- ordered La$_3$Al$_{0.5}$In$_{0.5}$C (No. 225): r2SCAN (remark: doubtful: the cell and its end members may not have kept one structure) E$_{mix}$ (ref. La$_3$AlC and La$_3$InC, both Pm$\bar{3}$m) 0.531 meV/atom